Calculated properties

Experiment gives bulk HfZr2 (phase not stated) a band gap of 0 eV (a metal, no gap). With HSE12s+SOC, we obtain for the (11-20) surface of HfZr2 (P6/mmm) (9.9 Å film) a calculated E_gap of 0.00 eV.